According to DFT (r2SCAN), F substituting for N in delta-WN in P-6m2 (25% F) (remark: doubtful: the result may have an error that comes from the set-up or the analysis) has a mean distance from the doped site to its 6 nearest neighbours of 2.391 Å. At the DFT (PBEsol) level, Nb substituting for Hf in HfGaF5 in C2/c (1 in 4) shows a mean distance from the doped site to its 6 nearest neighbours of 1.992 Å and a change in volume per atom of -1.326 %.